[PET-OMat-S (machine-learned potential)] Hg4SSe2Te [R3m], on the lattice of Cd4SSe2Te: lowest q = 0 optical phonon frequency ν_opt (minus sign if imaginary) = 13.74 cm-1
[DFT (PBEsol)] rhombohedral Sn5SSe2Te2 [R3m], in the Ge5SSe2Te2 lattice: average nearest-neighbor distance = 2.824 Å, average distance from the Sn site to its 6 nearest neighbors = 2.848 Å